Calculated properties

compound; symmetry; case; experimental value; functional; remark; result
ordered Sc0.5In0.5N; R-3m, #166; neutral interstitial Li, biaxially strained by +1.6% in the (0001) plane ({111} in cubic notation), cell of 28 atoms, elemental reference states; -; DFT-LDA; doubtful: it includes the strain energy of another functional's geometry; defect formation energy 2.51 eV
1T-germanium diiodide; -; 2D slab, 1 monolayer; -; HSE06@PBE; -; ionization potential 6.25 eV
iron nickel sulfide FeNiS4; P2/m, #10; (110) slab, 5.4 Å thick layer; -; optB88-vdW; doubtful; density of states N(E) averaged over approximately EF ± 0.2 eV 0.732 states/eV per atom
HgMgTe2; R3m; (11-20) surface, 4.6 Å film; -; r2SCAN meta-GGA; -; ionization potential 5.69 eV
ordered CdS0.5Se0.5; R3m, #160; (11-20) slab, 6.4 Å thick layer; -; DFT-LDA; -; ionization potential 5.99 eV
paraguanajuatite (bismuth selenide); -; 2D slab, 2L; -; PBEsol+D3; -; ionization potential 5.44 eV
silica; C2221, #20; (110) slab, 13.0 Å thick layer; SiO2 (amorphous): electron affinity = 0.9 eV (298 K); PBE0@PBE; -; CBM depth below vacuum 3.56 eV
ordered Ge1.5Si1.5N4; P-6, #174; -; -; PET-OMat-S+D3(BJ) (machine-learned potential); -; c44 74.84 GPa